DFT results

1. HfTiSe4 (No. 7): MS0 (remark: doubtful: it includes the strain energy of another functional's geometry) energy relative to the composition-weighted average of HfSe2 and TiSe2 in their Pca21 forms 9.238 meV per atom